Simulation summary

crystal & symmetry & method & N(E$_F$) [per eV per atom] \\
\hline
Mo$_2$AlSi$_3$ & P4mm, no. 99 & r2SCAN & 0.43 \\